First-principles data

## zinc-blende InSb (F-43m), (110) surface, 4.6 Å film
PET-OMat-S (machine-learned potential) results
E_surf: 0.30 J/m2

## tetragonal Co₂HfSi₂(100) surface (I4/mmm), 5.5 Å film
DFT (PBEsol) results
E_surf: 2.87 J/m2

## D1a MoNi₄(001) surface, 3.5 Å film
MACE-MPA-0 (machine-learned potential) results
E_surf: 2.45 J/m2

## orthorhombic nickel monosilicide(010) surface (Pmmn), 6.5 Å film
SevenNet-l3i5 (machine-learned potential) results
remark: doubtful
E_surf: 1.62 J/m2

## L11 PtCu (R-3m), (10-10) surface, 6.3 Å film
DFT (PBE) results
E_surf: 1.79 J/m2

## hexagonal La₃Y(0001) surface (P6₃/mmc), 9.0 Å film
optB86b-vdW results
remark: doubtful: it includes the strain energy of another functional's geometry
E_surf: 0.99 J/m2

## orthorhombic TiVO₄(100) surface (Pmn2₁), 4.4 Å film
DFT (PBE) results
E_surf: 1.19 J/m2

## orthorhombic magnesium silicon nitride(100) surface, 8.0 Å film
PW91 results
remark: doubtful: it includes the strain energy of another functional's geometry
E_surf: 1.84 J/m2

## MoPt2-type VNi₂(100) surface, 3.8 Å film
DFT-LDA results
remark: doubtful: it includes the strain energy of another functional's geometry
E_surf: 3.18 J/m2

## monoclinic TiSiGe(001) surface (P2/c), 9.0 Å film
SevenNet-0 (machine-learned potential) results
E_surf: 0.94 J/m2

## HfTiO4 (P21212), (010) surface, 10.1 Å film
PET-OMat-S (machine-learned potential) results
E_surf: 1.08 J/m2

## monoclinic SnGeSb₂Te₅(010) surface (Cm), 9.1 Å film
DFT (PBEsol) results
E_surf: 0.28 J/m2

## cubic double perovskite Ba₂CaOsO₆(110) surface, 11.9 Å film
DFT (PBE) results
E_surf: 0.85 J/m2

## L12 PdAu3 (Pm-3m), (111) surface, 9.3 Å film
DFT-LDA results
remark: doubtful: it includes the strain energy of another functional's geometry
E_surf: 1.34 J/m2

## PtPdSi2 (P21/m), (001) surface, 12.1 Å film
r2SCAN meta-GGA results
remark: doubtful: it includes the strain energy of another functional's geometry
E_surf: 1.69 J/m2

## GeSiO4 (Cmmm), (100) surface, 12.3 Å film
r2SCAN meta-GGA results
E_surf: 1.33 J/m2